Calculated properties

Formula & Case & Theory & Remark & O K-edge XANES peak height (absolute cross section, peak 1 of 2) [Mb] & Cross section at the 2nd of 2 maxima in the O K-edge NEXAFS [Mb] \\
\hline
amorphous In-Ga oxide (In:Ga = 2:1) & O atom (of a hydroxyl; neighbours In at 2.18 Å (which has 6 O), Ga at 2.24 Å (6 O), In at 2.25 Å (6 O); H at 0.979 Å; 0.98 Å from the defect) at interstitial H (charge +1; as a hydroxyl; nearest metals Ga at 2.6 Å, In at 2.7 Å, In at 2.8 Å, In at 2.8 Å and Ga at 3.1 Å), 1 eV broadening, energy scale calibrated to ZnO's measured peak & r²SCAN with half a core hole & not checked against measurements; a learned potential made the glass & 1.24 & 1.19 \\